ωB97M(2)//PBE0-D3(BJ) run on the gas-phase reaction MoOF2 → MoOF + F finished: reaction enthalpy at 298 K = 535.4 kJ mol⁻¹
PBE0-D3(BJ) run on gas-phase reaction ZnH2 + H2S → ZnH(SH) + H2 (remark: not checked against measurements) finished: reaction enthalpy at 298 K = -83.9 kJ mol⁻¹, reaction entropy at 298 K and 1 bar = -7 J/(mol K)
ωB97M-V//PBE0-D3(BJ) run on gas-phase reaction SiMe3Cl + HF → SiMe3F + HCl finished: reaction enthalpy at 298 K = -39.3 kJ mol⁻¹, reaction Gibbs energy, Δ_rG, at T = 298 K and p = 1 bar = -40 kJ mol⁻¹, reaction Gibbs energy, Δ_rG, at T = 500 K and p = 1 bar = -41 kJ mol⁻¹, reaction Gibbs energy, Δ_rG, at T = 700 K and p = 1 bar = -41 kJ mol⁻¹
ωB97M(2)//PBE0-D3(BJ) run on gas-phase reaction CH3CH(CH3)OH → CH3C(CH3)OH + H (remark: not checked against measurements) finished: reaction enthalpy at 298 K = 393.5 kJ mol⁻¹